crystal	symmetry	system	expt.	method	computed bandgap [eV]
CeC<sub>2</sub>	#139	-	band gap = 0 eV (CaC2 type, metallic, no gap)	PBEsol+SOC	0.0
Mo<sub>6</sub>IrPt	#200	-	-	r2SCAN+rVV10	0.0
TiMnTe<sub>4</sub>	#164	1 GPa	-	DFT (LDA)	0.0
TiO2	Pnma	-	TiO2 (anatase, I41/amd): band gap = 3.2 eV (bulk)	HISS+SOC	4.8